GGA-PBE predicts that the (10-10) surface of ZrN in P63/mmc (11.0 Å film) has a D(E) averaged from about 0.2 eV below to about 0.2 eV above E$_{F}$ of 0.391 states/eV per atom.